{"compound": "ordered Mg₀.₇₅Zn₀.₂₅O", "space_group": "Pm3̄m, #221", "method": "r2SCAN meta-GGA", "r2SCAN Boltzmann-transport lattice thermal conductivity κl along the best-conducting direction at 300 K [W m⁻¹ K⁻¹]": 23.15}
{"compound": "TaBe2B2", "space_group": "I4/mmm", "method": "r2SCAN meta-GGA", "volume [Å³ per atom]": 9}